formula	case	functional	remark	ionization energy [eV]
In2Ga2Se3Te	sheet	WC	doubtful	5.1
WSSe	atomically thin sheet	LDA	doubtful	6.0
Bi2Se3	sheet	PBEsol+D3(BJ)	-	5.9
ZrTi3S8	sheet	HSE06	-	6.4
ZrNBr (zirconium nitride bromide)	atomically thin sheet	HSE06	-	6.9
Sc2SeTe2	atomically thin sheet, +3% in-plane uniaxial strain perpendicular to the shortest lattice vector, other dimensions fixed	PBEsol	-	5.4
Sb2Se2Te	atomically thin sheet, biaxial in-plane strain ε = -0.8%	PBEsol	doubtful	5.4
ScAsSe2Te	atomically thin sheet	AM05	doubtful	4.6
BN (boron nitride)	atomically thin sheet	rSCAN	-	6.1
Hf2TiS3Se3	atomically thin sheet	SCAN	-	5.9
GaTe (gallium telluride)	atomically thin sheet, in the unit cell of GaSe	HSE06	-	4.7
cadmium scandium selenide (CdSc2Se4)	atomically thin sheet	PBE	-	5.4
PbSb2Te4	sheet	HSEsol	-	5.4
Sb2Te3 (antimony telluride)	atomically thin sheet, uniaxial strain εxx = +0.8%, x ∥ shortest lattice vector	PBEsol	-	5.0
tungsten molybdenum selenide (WMoSe4)	atomically thin sheet, biaxial in-plane strain ε = +2%	HSE03	-	5.6
WSe2	sheet	r2SCAN	-	5.3
WS2	sheet	PBE	-	5.7
SnGeSSe	atomically thin sheet	LDA	doubtful	4.8
WMoS4	sheet, -1% uniaxial strain in its plane, at right angles to a shortest lattice vector	MS2	-	6.0
HfS3 (hafnium trisulfide)	atomically thin sheet, biaxial in-plane strain ε = +0.8%	PBEsol	-	5.9
GeSiO3	atomically thin sheet, in the unit cell of GeTiO3	PBE	-	5.6
WO2 (tungsten dioxide)	atomically thin sheet	HSE06@PBE	-	6.7
W2S3Te	atomically thin sheet	RPBE	doubtful	4.7
BiSbTe3	atomically thin sheet	PBE	-	5.2